- 4H-SiC, -1.2% equibiaxial strain in (0001): PBE calculated band gap 2.13 eV [measured: unstrained SiC (4H, P63mc): band gap 3.2 eV (300 K)]
- SrSnTi2S6 (P4/mmm): MACE-MPA-0 (machine-learned potential) (remark: without LO-TO splitting) highest optical phonon frequency at Γ 398 1/cm
- CaZnO2 (P-4m2), +1.5% equibiaxial strain in (001): MACE-MPA-0+D3(BJ) (machine-learned potential) lowest optical phonon frequency at Γ (imaginary shown as negative) 165.2 1/cm
- Ti3PtSi4 (Pm), -3% uniaxial deformation along [001]: r²SCAN average volume per atom 14.6 Å^3/atom